Calculated properties

MgO (Fm-3m), Mn on Mg's site, net spin 4 μB at charge +1 and 5 μB at charge 0 by HSE06 + one-dimensional multiphonon theory (remark: other routes probably dominate; such values missed their lab check badly, and real capture can be far faster) => direct multiphonon capture cross-section at 300 K (electron capture at charge +1) 3.3e-22 cm², direct multiphonon capture cross-section at 150 K (electron capture at charge +1) 2.7e-22 cm², direct multiphonon capture cross-section at 450 K (electron capture at charge +1) 8.3e-22 cm², direct multiphonon capture coefficient at 300 K (electron capture at charge +1) 6.4e-15 cm³/s, activation energy of the capture cross-section near 300 K (electron capture at charge +1) 0.04 eV
alpha-quartz SiO2 (P3221), B on Si's site next to S on O's site, charge 0, spin 1/2, about C1 symmetry, nucleus: Si with 3 O at 1.61 Å and 1 S at 2.09 Å, 2.09 Å from the atom with the most spin by PBEsol on HSE06 geometries (remark: the isotropic part lacks core polarization) => isotropic ²⁹Si hyperfine coupling a 27.0 MHz, axial ²⁹Si hyperfine coupling b (A∥ = a + 2b) -0.47 MHz
thermal ALD of Al3Sc on Al/Sc-terminated Al3Sc(111) from ScCp2Cl, then Al(CH3)3, then H2, doses: 10 Pa for 2 s then 100 Pa for 10 s then 100 Pa for 10 s, with 5 s purges by a mean-field microkinetic model on optB88-vdW//rev-vdW-DF2 (worse than guessing on published processes) (remark: this model missed its lab check; the model has no sink for the precursor's carbon, so any that stays limits growth; saturation is unsure, as dense layers rebuild the surface; no growth of Al3Sc, with solid Sc2C3 favoured; that may be false, as this functional puts deposition too far uphill) => net Al growth per cycle (100 °C) 0.00 atoms/nm², net Sc growth per cycle (100 °C) 0.00 atoms/nm²
bare Cu(110), ordered monolayer of the thiol C8H18S (R-SH → RS* + ½ H2, R = octyl), 3.72 molecules per nm², 1 per cell by rev-vdW-DF2 (remark: without the metal adatoms that real thiolates bind) => number of gauche bonds in the tails 0 per cell, mean number of bonds to the surface 2 per molecule, mean bond length from the molecule's S to the surface's Cu 2.24 Å
gas-phase reaction MoO2(acac)2 + SiH3NHSiH3 → MoO2(N(SiH3)2)(acac) + Hacac, second reactant: a molecular model of an imide bridge; surface modeled: silicon nitride; Hacac: acetylacetone (enol), acac: acetylacetonate by ωB97M-V//ωB97X-D3(BJ) (ωB97X-V for some structures) => Eckart tunneling factor at the highest transition state (100 °C) 1, Eckart tunneling factor at the highest transition state (200 °C) 1, Eckart tunneling factor at the highest transition state (300 °C) 1, Eckart tunneling factor at the highest transition state (400 °C) 1
one Si atom on a free-standing h-BN sheet, one layer thick, with a 21.8° tilt boundary of pentagonal and heptagonal rings containing B–B bonds, the relaxed defect's two sides differ, and one is called the upper by HSE06-D3(BJ) on r2SCAN+rVV10 geometries (remark: barely checked against measurements) => binding energy (at its deepest site, against the free atom, positive if bound) 1.45 eV, energy relative to an adatom on the pristine sheet (at its deepest site) -0.67 eV
β-Si3N4(0001) surface with 6.0 NH2 and 6.0 NH groups per nm², etch step (*N)SiF3 + HF(g) + HF(g) → *NH + HF(g) + SiF4(g) (HF breaking the last Si-N back bond, with a second HF as the proton's relay; once the site has reacted with 2 HF; the site also has a dative bond), 1.50 nm² cell by ωB97M-V//r2SCAN+rVV10 with a CCSD(T) cluster correction (remark: r2SCAN+rVV10 missed its lab check on barriers; a higher saddle may lie on the way; a lower path may exist; other bonds change too; the reference surface relaxed to a lower form; the saddle covers only a later part of the step) => activation barrier (from the adsorbed state) 2.06 eV
hydroxylated monoclinic HfO2(-111), with 2.3 terminal OH, 2.3 bridging OH and 2.3 H2O per nm², reaction O-H* + TiCl4 → O-TiCl3* + HCl (first ligand exchange), 1.31 nm² cell by HSE06-D3(BJ)//r2SCAN+rVV10 (remark: not checked against measurements; includes a rearrangement of the surface; other bonds change too) => adsorption energy before reaction (negative if bound) -2.39 eV
trigonal Al3Pt2 (P-3m1), unsupported 0.52-nm-thick nanosheet with (0001) faces, made, 5 atomic layers, both faces Al-terminated and cut 0.97 Å above the next Pt layer, 300 K, current along [1-100] by PBEsol on rescaled r2SCAN geometries (remark: not checked against measurements) => ballistic conductance per width 4.33 G₀/nm, ballistic conductance per cross-sectional area 0.647 ×10¹⁵ S/m², ratio to the bulk's ballistic conductance per area 1.33, ratio to the bulk's conductivity (at the same constant relaxation time) 1.13
the gas-phase abstraction Rh(EtCp)(CO)2 + Cl → Rh(cyclo[C(CH2CH2)CHCHCHCH])(CO)2 + HCl by ωB97X-D3(BJ) => Hirshfeld charge on the Rh in the first product 0.21 e, Cl-H distance (new bond in the second product) 1.28 Å, Cl-H Mayer bond order (new bond in the second product) 0.99, Hirshfeld charge on the Cl in the second product -0.13 e
solid Cu(C14H28N3OS)2 (C14H28N3OS has SMILES CC(C)N(C(=O)N=C([S-])N(C(C)C)C(C)C)C(C)C), molecular crystal, space group P-1, 1 formula unit per primitive cell by r2SCAN+rVV10//rev-vdW-DF2 (remark: the same calculation in rev-vdW-DF2 missed its lab check on differences between like compounds) => sublimation enthalpy at 298 K 214.3 kJ/mol
trigonal W2C (P-31m), O bound to the W vacancy by PBEsol on rescaled r2SCAN geometries (remark: not checked against measurements) => log10 of the vacancies per host atom needed to trap half of the O (100 °C) -20.1, log10 of the vacancies per host atom needed to trap half of the O (400 °C) -11.2, log10 of the vacancies per host atom needed to trap half of the O (800 °C) -7.1
tetragonal Ti2CN (I4_1/amd), diffusion of titanium-site palladium via titanium vacancies, an ordered alloy by optB86b-vdW on r2SCAN geometries (remark: the same calculation in r2SCAN missed its lab check) => activation energy of diffusion at a fixed vacancy concentration 3.50 eV
clean β-Ga2O3(010), reaction TiCl4 → TiCl3* + Cl* (dissociative adsorption), 1.37 nm² cell by HSE06-D3(BJ)//r2SCAN+rVV10 (remark: r2SCAN+rVV10 missed its lab check on barriers; a higher saddle may lie on the way; a lower path may exist; other bonds change too; the saddle covers only a later part of the step; the saddle covers only part of the step) => reverse barrier 0.56 eV
clean InAs(110) slab, surface As atom (bonded to H and 3 In; 0.4 Å below the adsorbate-free surface's top heavy atom) beside the adsorbed product of the step NH3 → NH2* + H* (NH3 dissociates at a bond to H), coverage 0.64 per nm² by r2SCAN ΔSCF on r2SCAN+rVV10 geometries (remark: its lab check passed, but had no case like this; its calibration, in a metal, may not carry over; the product may have lower forms) => core-level As 3d5/2 binding energy (from the vacuum level of the adsorbate-free surface, calibrated to one measured line) 45.93 eV
hexagonal AlTi2N (P6_3/mmc), Cl bound to the Ti vacancy by r2SCAN+rVV10 on rescaled r2SCAN geometries (remark: not checked against measurements) => log10 of the vacancies per host atom needed to trap half of the Cl (100 °C) -37.1, log10 of the vacancies per host atom needed to trap half of the Cl (400 °C) -21.1, log10 of the vacancies per host atom needed to trap half of the Cl (800 °C) -13.7